- clean Ru(0001) surface, reaction Ru(EtCp)2 → C14H17Ru* + H* (by C-H scission; Ru(EtCp)2 = bis(ethylcyclopentadienyl)ruthenium) at a full inhibitor layer of isopropanol (bound by iPrOH → C3H7O* + ½ H2; 3.8 per nm²), in-plane cell area 1.57 nm²: r2SCAN+rVV10 (remark: not checked against measurements; an unconfirmed saddle; the inhibitors move aside, over an unknown barrier) transition-state energy (relative to the separated reactants) 0.28 eV, activation barrier (from the adsorbed state) 0.92 eV, shift of the transition-state energy by the inhibitor (inhibited less uninhibited surface, each at its best site) 2.58 eV
- clean TiN(100), reaction [C5H7O2]* + Hf(NMe2)4 → NMe2* + [C5H7O2]Hf(NMe2)3* (Hf(NMe2)4 = tetrakis(dimethylamido)hafnium) at a full inhibitor layer of acetylacetone (enol) (bound by Hacac → C5H7O2* + ½ H2; 3.4 per nm²), in-plane cell area 1.78 nm²: optB88-vdW//r2SCAN+rVV10 (remark: not checked against measurements; from a constrained structure, not a true saddle) transition-state energy (relative to the separated reactants) 2.88 eV
- amorphous hydrogenated silicon carbide (a-SiC:H) containing 42 at.% hydrogen (Si40C44H60 model), reaction Si-C + NH3 → Si-NH2 + H-C of one molecule with one Si-C bond, at a representative 1.91 Å Si–C bond, with the attacked Si coordinated by 4 C, and the leaving C by 1 H and 3 Si at 107°, 111° and 115° to that bond: r2SCAN+rVV10 (remark: barely checked against measurements; the glass is a bond-switching model; probably about 0.2 eV too low, to judge by coupled cluster on molecules) transition-state energy (relative to the free gas and the empty glass) 3.84 eV, activation barrier (from the molecule's lowest state beside the bond) 1.96 eV
- clean Mo(110) surface, reaction [C4H9S]* + GaMe3 → Me* + [C4H9S]GaMe2 (GaMe3 = trimethylgallium) at a full inhibitor layer of butanethiol (bound by BuSH → C4H9S* + ½ H2; 5.9 per nm²), in-plane cell area 1.54 nm²: optB88-vdW//r2SCAN+rVV10 (remark: not checked against measurements; a higher saddle may lie on the way; from a constrained structure, not a true saddle) transition-state energy (relative to the separated reactants) 2.40 eV, activation barrier (from the adsorbed state) 2.91 eV
- amorphous Ta2O5 with 4.7×10¹⁴ OH/cm², reaction O-H* + HfCpCl3 → O-HfCl3* + CpH (HfCpCl3 = trichloro(cyclopentadienyl)hafnium), in-plane cell area 1.27 nm²: rev-vdW-DF2//r2SCAN+rVV10 (remark: r2SCAN+rVV10 missed its lab check on barriers; one patch of a glass that a learned potential made; other bonds change too; the slab has a lower form) transition-state energy (relative to the separated reactants) -0.49 eV
- amorphous SiO2 with 4.1 OH per nm², reaction Mo(CO)6 → Mo(CO)5* + CO at a full inhibitor layer of (dimethylamino)trimethylsilane (bound by SiMe3(NMe2) + H* → SiC3H9* + C2H7N; 2.8 per nm²), 1.45 nm² cell: HSE06-D3(BJ)//r2SCAN+rVV10 (remark: not checked against measurements; one patch of a glass that a learned potential made; the slab has a lower form) transition-state energy (relative to the separated reactants) 1.59 eV, activation barrier (from the adsorbed state) 2.21 eV, shift of the transition-state energy by the inhibitor (inhibited less uninhibited surface, each at its best site) 1.34 eV, reaction energy (from the separated reactants to the adsorbed products) 1.07 eV, reaction energy (from the separated reactants to the separated products) 1.09 eV
- amorphous Al2O3 with 7.2×10¹⁴ OH/cm², reaction [C4H7O2]* + Mo(CO)6 → [C4H7O2]Mo(CO)5* + CO at a full inhibitor layer of butanoic acid (bound by nPrCOOH + OH* → C4H7O2* + H2O; 4.5 per nm²), in-plane cell area 1.11 nm²: rev-vdW-DF2//r2SCAN+rVV10 (remark: not checked against measurements; one patch of a glass that a learned potential made; the slab has a lower form) transition-state energy (relative to the separated reactants) 1.20 eV, activation barrier (from the adsorbed state) 1.61 eV, reaction energy (from the separated reactants to the adsorbed products) 0.92 eV, reaction energy (from the separated reactants to the separated products) 0.99 eV
- clean Cu(111) surface, reaction [C5HF6O2]* + Ru(EtCp)2 → EtCp* + [C5HF6O2]Ru(EtCp)* (Ru(EtCp)2 = bis(ethylcyclopentadienyl)ruthenium) at a full inhibitor layer of hexafluoroacetylacetone (enol) (bound by Hhfac → C5HO2F6* + ½ H2; 2.7 per nm²), in-plane cell area 1.48 nm²: optB88-vdW//r2SCAN+rVV10 (remark: not checked against measurements; from a constrained structure, not a true saddle) transition-state energy (relative to the separated reactants) 2.81 eV, activation barrier (from the adsorbed state) 3.59 eV